Computed values

## V4MnFe2 in I4/mmm, no. 139
r²SCAN results
highest magnetic moment on any atom: 2.77 μB
saturation magnetic polarisation J_s: 0.00 T
magnitude of the spin polarisation of the Fermi-level density of states: 0.00 %

## Co2Rh in I4/mmm, no. 139
r²SCAN results
highest magnetic moment on any atom: 2.18 μB
saturation magnetic polarisation J_s: 1.61 T
magnitude of the spin polarisation of the Fermi-level density of states: 71 %
ferromagnetic stabilization energy relative to the lowest competing magnetic order: 132 meV per magnetic atom

## GeTaWS7 in Pmc21, no. 26
r2SCAN+rVV10 results
highest magnetic moment on any atom: 0.32 μB
saturation magnetic polarisation J_s: 0.00 T
magnitude of the spin polarisation of the Fermi-level density of states: 5 %
ferromagnetic stabilization energy relative to the lowest competing magnetic order: -28 meV per magnetic atom

## InCrMo2O6 in R3, no. 146
r2SCANh results
highest magnetic moment on any atom: 2.43 μB
saturation magnetic polarisation J_s: 0.31 T

## AgMg2(PO4)2 in I4cm, no. 108
r²SCAN results
highest magnetic moment on any atom: 0.43 μB
saturation magnetic polarisation J_s: 0.00 T
ferromagnetic stabilization energy relative to the lowest competing magnetic order: -74 meV per magnetic atom

## CuPdO2 in P2/m, no. 10
r2SCAN+U results
highest magnetic moment on any atom: 0.62 μB
saturation magnetic polarisation J_s: 0.00 T
ferromagnetic stabilization energy relative to the lowest competing magnetic order: -16 meV per magnetic atom

## Co2Zr2TaN5 in P21/m
r²SCAN results
highest magnetic moment on any atom: 1.89 μB
saturation magnetic polarisation J_s: 0.00 T
magnitude of the spin polarisation of the Fermi-level density of states: 0.00 %

## V2AlAs3 in P21, no. 4
r2SCAN+rVV10 results
highest magnetic moment on any atom: 1.75 μB
saturation magnetic polarisation J_s: 0.00 T
magnitude of the spin polarisation of the Fermi-level density of states: 0.00 %
ferromagnetic stabilization energy relative to the lowest competing magnetic order: -59 meV per magnetic atom